Computed values

Calculations on tetragonal Sr₂ZnTe₂F₂ (P-4m2, no. 115) with r2SCAN+D3(BJ) (remark: doubtful) yield a directionally averaged hole effective mass (harmonic mean) of 0.819 mₑ.
Calculations on tetragonal MgHg₂WN₄ (I-42m, no. 121) with PBEsol (remark: doubtful: the gap is so narrow that the bands may be inverted) yield a directionally averaged hole effective mass (harmonic mean) of 4.062 mₑ.
With PBEsol, we obtain for cubic barium yttrium oxide (BaY₂O₄) (Fd-3m, no. 227) a directionally averaged hole effective mass (harmonic mean) of 1.375 mₑ, a shear modulus (VRH average) of 33.84 GPa, a Hill-averaged Young's modulus of 92.29 GPa, a C11 of 139.7 GPa and a C12 of 99.30 GPa. As measured, BaY2O4 (orthorhombic, Pnma) has a Young's modulus of 108 GPa.
Calculations on rhombohedral Cd₄ZnS₄Se (R3m, no. 160) with AK13 yield a directionally averaged hole effective mass (harmonic mean) of 0.537 mₑ.
With PBEsol, we obtain for half-Heusler ZrPdGe (F-43m) a directionally averaged hole effective mass (harmonic mean) of 0.522 mₑ, a shear modulus (VRH average) of 59.06 GPa, a Hill-averaged Young's modulus of 156.0 GPa, a C11 of 199.9 GPa and a C12 of 117.1 GPa.
With r2SCAN, we obtain for Ca2SrO3 (P-3m1) a directionally averaged hole effective mass (harmonic mean) of 0.882 mₑ, a shear modulus (VRH average) of 72.18 GPa, a Hill-averaged Young's modulus of 176.9 GPa, a C11 of 199.1 GPa and a C12 of 59.71 GPa.
With BEEF-vdW, we obtain for tetragonal SrAu₂O₂ (I4₁/amd, no. 141) a directionally averaged hole effective mass (harmonic mean) of 0.447 mₑ.
With HLE16, we obtain for rhombohedral Sc₃In₃ZrSe₈ (R-3m, no. 166) a directionally averaged hole effective mass (harmonic mean) of 0.269 mₑ.
Calculations on orthorhombic RbTlAu₂I₄ (I222, no. 23) with PBEsol yield a directionally averaged hole effective mass (harmonic mean) of 2.185 mₑ, a shear modulus (VRH average) of 3.03 GPa, a Hill-averaged Young's modulus of 8.32 GPa, a Poisson's ratio (Voigt–Reuss–Hill average) of 0.372, a polycrystalline longitudinal sound velocity of 1.509 km s⁻¹ and a polycrystalline transverse sound velocity of 0.681 km s⁻¹.
Calculations on SiGe3Cl8 (Pm) with r2SCAN+D3(BJ) yield a directionally averaged hole effective mass (harmonic mean) of 0.568 mₑ, a maximum phonon frequency at Γ (simulation cell) of 598.7 cm-1 and a SiCl₂–GeCl₂ mixing energy (Pnma endmembers as reference) of 0.855 meV/atom.
With r2SCAN, we obtain for orthorhombic CdZnSnO₄ (Imma, no. 74) (remark: doubtful) a directionally averaged hole effective mass (harmonic mean) of 2.003 mₑ.
Calculations on rhombohedral lithium hafnium chloride (Li₂HfCl₆) (R-3, no. 148) with LDA (VWN) yield a directionally averaged hole effective mass (harmonic mean) of 1.680 mₑ.
With PBEsol, we obtain for monoclinic CsVOCl₄ (C2, no. 5) (remark: doubtful) a directionally averaged hole effective mass (harmonic mean) of 3.332 mₑ.
Calculations on monoclinic CuCdAlS₃ (Cm, no. 8) with r2SCAN (remark: doubtful) yield a directionally averaged hole effective mass (harmonic mean) of 1.023 mₑ.
Calculations on tetragonal Ca₃PtO₄ (I4/mmm, no. 139) with r2SCAN (remark: doubtful) yield a directionally averaged hole effective mass (harmonic mean) of 1.912 mₑ.
With PBEsol, we obtain for orthorhombic CaBiO₂I (Cmcm, no. 63) (remark: doubtful: two programs disagree under PBEsol) a directionally averaged hole effective mass (harmonic mean) of 0.834 mₑ.